Computed values

Formula  Space group  Theory  Volumetric mass density [g/cm3]  Energy relative to competing phases [meV per atom]  E_coh [eV atom⁻¹]  N(EF) [per eV per atom]
LaMgGa  P-62m, No. 189  r²SCAN  5.04  -45  3.38  0.15